Simulation summary

HSE06 predicts that gallium replacing magnesium paired with sodium replacing magnesium in magnesium monoxide (MgO) (Fm3̄m) (charge -1, spin 1/2, about C2v symmetry, nucleus: Mg with 6 O at 2.05 to 2.11 Å, 4.24 Å from the atom with the most spin, mean of 2 alike) (remark: this charge is never the stable one) has a quadrupole coupling eQVzz/h of ²⁵Mg of -2.28 MHz, a field-gradient asymmetry η of 0.01, a net spin on the atom (in its Voronoi cell) of 0.009 electrons, a net s spin on the atom (in its PAW sphere) of 0.003 electrons, a net p spin on the atom (in its PAW sphere) of 0.002 electrons and a net d spin on the atom (in its PAW sphere) of 0.001 electrons.